Simulation summary

Crystal & Symmetry & Case & Method & Result \\
\hline
TiSi & Cmmm & (100) surface, 5.4 Å film & DFT-r2SCAN & average nearest-neighbor distance 2.659 Å; height difference between the highest and lowest nuclei in the film 3.731 Å; shortest interatomic distance 2.653 Å \\
La$_{2}$YIn$_{3}$Te$_{6}$(010) surface & C2/m & 20.0-Å-thick slab & DFT-HSE06 & average nearest-neighbor distance 3.183 Å; height difference between the highest and lowest nuclei in the film 18.08 Å; shortest interatomic distance 3.063 Å \\
AgCu5 & P4/mmm & (110) surface, 5.6 Å film & DFT-r2SCAN & average nearest-neighbor distance 2.482 Å; height difference between the highest and lowest nuclei in the film 4.142 Å; shortest interatomic distance 2.418 Å \\
In$_{4}$GaNAs$_{4}$(100) surface & I$\bar{4}$ & 13.6-Å-thick slab & DFT-r2SCAN & average nearest-neighbor distance 2.348 Å; height difference between the highest and lowest nuclei in the film 12.64 Å; shortest interatomic distance 2.175 Å \\
PdCuIn4 & I422 & (100) surface, 6.6 Å film & DFT-r2SCAN & average nearest-neighbor distance 2.719 Å; height difference between the highest and lowest nuclei in the film 5.650 Å; shortest interatomic distance 2.696 Å \\
V$_{2}$MoMn(110) surface & Fm$\bar{3}$m & 4.2-Å-thick slab & DFT-PBEsol & average nearest-neighbor distance 2.329 Å; height difference between the highest and lowest nuclei in the film 2.225 Å; shortest interatomic distance 2.279 Å \\
CaRhBi & Pnma & (100) surface, 14.6 Å film & DFT-r2SCAN & average nearest-neighbor distance 2.793 Å; height difference between the highest and lowest nuclei in the film 14.70 Å; shortest interatomic distance 2.608 Å \\
Np$_{2}$Rh$_{2}$In(100) surface & P4/mbm & 11.2-Å-thick slab & DFT-PBEsol & average nearest-neighbor distance 2.734 Å; height difference between the highest and lowest nuclei in the film 9.651 Å; shortest interatomic distance 2.697 Å \\
Sc$_{3}$Se$_{2}$S(001) surface & Immm & 17.1-Å-thick slab & DFT-r2SCAN & average nearest-neighbor distance 2.597 Å; height difference between the highest and lowest nuclei in the film 15.59 Å; shortest interatomic distance 2.461 Å \\
Y5N & R-3m & (11-20) surface, 5.2 Å film & DFT-r2SCAN & average nearest-neighbor distance 2.813 Å; height difference between the highest and lowest nuclei in the film 3.608 Å; shortest interatomic distance 2.206 Å \\
EuGa$_{4}$(100) surface & I4/mmm & 6.5-Å-thick slab & DFT-PBEsol & average nearest-neighbor distance 2.715 Å; height difference between the highest and lowest nuclei in the film 4.736 Å; shortest interatomic distance 2.561 Å \\
ScHfNi(001) surface & Pnma & 15.3-Å-thick slab & DFT-r2SCAN & average nearest-neighbor distance 2.491 Å; height difference between the highest and lowest nuclei in the film 14.12 Å; shortest interatomic distance 2.402 Å \\
Ag$_{5}$Al$_{2}$(110) surface & I4/mmm & 10.8-Å-thick slab & DFT-r2SCAN & average nearest-neighbor distance 2.731 Å; height difference between the highest and lowest nuclei in the film 8.689 Å; shortest interatomic distance 2.686 Å \\
Pt8Sn & I4/mmm & (001) surface, 5.9 Å film & DFT-r2SCAN & average nearest-neighbor distance 2.746 Å; height difference between the highest and lowest nuclei in the film 4.459 Å; shortest interatomic distance 2.723 Å \\
Ta$_{2}$WO$_{6}$(001) surface & P4$_{2}$/mnm & 16.9-Å-thick slab & DFT-r2SCAN & average nearest-neighbor distance 1.972 Å; height difference between the highest and lowest nuclei in the film 15.28 Å; shortest interatomic distance 1.914 Å \\
Fe$_{2}$CoNi$_{3}$(11$\bar{2}$0) surface & P$\bar{3}$m1 & 6.2-Å-thick slab & DFT-PBEsol & average nearest-neighbor distance 2.379 Å; height difference between the highest and lowest nuclei in the film 4.915 Å; shortest interatomic distance 2.298 Å \\
ScMoO$_{4}$F(001) surface & C2/m & 14.8-Å-thick slab & DFT-HSE06 & average nearest-neighbor distance 1.801 Å; height difference between the highest and lowest nuclei in the film 14.86 Å; shortest interatomic distance 1.742 Å \\
V3Zn3Al & P63/m & (0001) surface, 4.3 Å film & DFT-r2SCAN & average nearest-neighbor distance 2.552 Å; height difference between the highest and lowest nuclei in the film 2.716 Å; shortest interatomic distance 2.441 Å \\
La$_{3}$Sb$_{2}$S(10$\bar{1}$0) surface & P$\bar{3}$m1 & 3.8-Å-thick slab & DFT-r2SCAN & average nearest-neighbor distance 2.923 Å; height difference between the highest and lowest nuclei in the film 2.880 Å; shortest interatomic distance 2.788 Å \\
Pt$_{2}$PdSn$_{6}$(10$\bar{1}$0) surface & P$\bar{3}$m1 & 15.7-Å-thick slab & DFT-PBEsol & average nearest-neighbor distance 2.735 Å; height difference between the highest and lowest nuclei in the film 14.39 Å; shortest interatomic distance 2.612 Å \\
CaSb2F12 & C2 & sheet, 1 layer & r2SCAN+D3(BJ) & average nearest-neighbor distance 1.920 Å; separation of the outermost nuclei along the surface normal 7.063 Å; unit-cell parameter a 5.137 Å \\
ZrTaO$_{4}$(001) surface & P2$_{1}$/c & 10.5-Å-thick slab & DFT-r2SCAN & average nearest-neighbor distance 1.968 Å; height difference between the highest and lowest nuclei in the film 9.361 Å; shortest interatomic distance 1.866 Å \\
potassium hexachlorotechnetate(IV) & - & (111)-oriented slab, ~11 Å thick, outermost K replaced by Cs & DFT-PBEsol & average nearest-neighbor distance 2.562 Å; separation of the outermost nuclei along the surface normal 8.597 Å; d$_{NN}$ between a substituted site and the rest of the film 3.403 Å \\
MnCoCdSi(110) surface & P4mm & 7.8-Å-thick slab & DFT-PBEsol & average nearest-neighbor distance 2.420 Å; height difference between the highest and lowest nuclei in the film 6.240 Å; shortest interatomic distance 2.228 Å \\